At the DFT (r2SCAN) level, Cs2 F6 K1 Pd1 (I4/mmm, #139) shows a gap slope with pressure of -16.4 meV/GPa, a computed gap slope with log volume of 0.63 eV, a computed least direct gap slope with log volume of 0.65 eV, a log moment slope with log volume of 0.01 and a hydrostatic bulk modulus of 38.6 GPa.
At the DFT (r2SCAN) level, LaCuTa2O7Cl (P4/mmm) shows a gap slope with pressure of 4.2 meV/GPa, a computed gap slope with log volume of -0.68 eV, a computed least direct gap slope with log volume of -1.55 eV, a log moment slope with log volume of 0.26 and a hydrostatic bulk modulus of 161 GPa.
At the r2SCAN+U level, Ba2Mn2O5 (Pbam) shows a gap slope with pressure of 7.8 meV/GPa, a computed gap slope with log volume of -0.91 eV, a computed least direct gap slope with log volume of -1.06 eV, a log moment slope with log volume of 0.23 and a hydrostatic bulk modulus of 117 GPa.
According to r2SCAN+rVV10, C14H9O10S2Yb (P-1, #2) has a gap slope with pressure of 32.6 meV/GPa, a computed gap slope with log volume of -0.58 eV, a computed least direct gap slope with log volume of -0.57 eV and a hydrostatic bulk modulus of 17.8 GPa.